Computed values

Ca4In2Sn5 [P2/m] by r2SCAN meta-GGA -> imaginary part of the interband dielectric function at 0.5 eV 75, imaginary part of the interband dielectric function at 0.75 eV 58, imaginary part of the interband dielectric function at 1 eV 52, imaginary part of the interband dielectric function at 1.25 eV 40, imaginary part of the interband dielectric function at 1.5 eV 31, imaginary part of the interband dielectric function at 2 eV 18
HfRhPdZn [I-4m2] by r2SCAN meta-GGA -> imaginary part of the interband dielectric function at 3 eV 13, imaginary part of the interband dielectric function at 5 eV 12
MnGaGe [I4/mmm] by r2SCAN meta-GGA -> imaginary part of the interband dielectric function at 0.5 eV 35, imaginary part of the interband dielectric function at 0.75 eV 24, imaginary part of the interband dielectric function at 1 eV 19, imaginary part of the interband dielectric function at 1.25 eV 16, imaginary part of the interband dielectric function at 1.5 eV 20, imaginary part of the interband dielectric function at 2 eV 16
Pa$_{2}$O$_{2}$Se [P-3m1] by r2SCAN meta-GGA -> imaginary part of the interband dielectric function at 0.5 eV 41, imaginary part of the interband dielectric function at 0.75 eV 29, imaginary part of the interband dielectric function at 1 eV 26, imaginary part of the interband dielectric function at 1.25 eV 21, imaginary part of the interband dielectric function at 1.5 eV 17, imaginary part of the interband dielectric function at 2 eV 8.0
Ag$_{4}$AuGa$_{3}$ [I4/mmm] by r2SCAN meta-GGA -> imaginary part of the interband dielectric function at 0.5 eV 48, imaginary part of the interband dielectric function at 0.75 eV 59, imaginary part of the interband dielectric function at 1 eV 48, imaginary part of the interband dielectric function at 1.25 eV 33, imaginary part of the interband dielectric function at 1.5 eV 26, imaginary part of the interband dielectric function at 2 eV 13
YRh3P2 [C2/m] by r2SCAN meta-GGA -> imaginary part of the interband dielectric function at 3 eV 13, imaginary part of the interband dielectric function at 5 eV 8.4
RhPt [I4$_{1}$/amd] by r2SCAN meta-GGA -> imaginary part of the interband dielectric function at 0.5 eV 166, imaginary part of the interband dielectric function at 0.75 eV 83, imaginary part of the interband dielectric function at 1 eV 58, imaginary part of the interband dielectric function at 1.25 eV 46, imaginary part of the interband dielectric function at 1.5 eV 38, imaginary part of the interband dielectric function at 2 eV 25
La2Pt8Sb [Amm2] by r2SCAN meta-GGA -> imaginary part of the interband dielectric function at 3 eV 13, imaginary part of the interband dielectric function at 5 eV 7.3
Ni2TiIn [P4/mmm] by r2SCAN meta-GGA -> imaginary part of the interband dielectric function at 3 eV 20, imaginary part of the interband dielectric function at 5 eV 9.9
Sr$_{2}$RuAgN [P4/mmm] by r2SCAN meta-GGA -> imaginary part of the interband dielectric function at 0.5 eV 22, imaginary part of the interband dielectric function at 0.75 eV 27, imaginary part of the interband dielectric function at 1 eV 23, imaginary part of the interband dielectric function at 1.25 eV 20, imaginary part of the interband dielectric function at 1.5 eV 13, imaginary part of the interband dielectric function at 2 eV 9.4
MgGa$_{4}$Al [C2/m] by r2SCAN meta-GGA -> imaginary part of the interband dielectric function at 3 eV 8.0, imaginary part of the interband dielectric function at 5 eV 2.3
BaPdGaSn [R3m] by r2SCAN meta-GGA -> imaginary part of the interband dielectric function at 3 eV 9.8, imaginary part of the interband dielectric function at 5 eV 5.3
Ti$_{8}$Zn [I4/mmm] by r2SCAN meta-GGA -> imaginary part of the interband dielectric function at 3 eV 16, imaginary part of the interband dielectric function at 5 eV 5.5
theta-dinickel silicide by r2SCAN meta-GGA -> imaginary part of the interband dielectric function at 3 eV 8.7, imaginary part of the interband dielectric function at 5 eV 8.0
Ca$_{2}$RhPt$_{2}$ [Immm] by r2SCAN meta-GGA -> imaginary part of the interband dielectric function at 3 eV 11, imaginary part of the interband dielectric function at 5 eV 6.5
MgBi$_{3}$ [Imm2] by r2SCAN+rVV10 -> imaginary part of the interband dielectric function at 0.5 eV 54, imaginary part of the interband dielectric function at 0.75 eV 61, imaginary part of the interband dielectric function at 1 eV 47, imaginary part of the interband dielectric function at 1.25 eV 34, imaginary part of the interband dielectric function at 1.5 eV 32, imaginary part of the interband dielectric function at 2 eV 28